First-principles data

crystal & space group & functional & cell length a [angstrom] & lattice parameter b [angstrom] & c lattice constant [angstrom] \\
\hline
KGaSnSe₄ & I222, orthorhombic & MS2 & 6.473 & 8.298 & 8.283 \\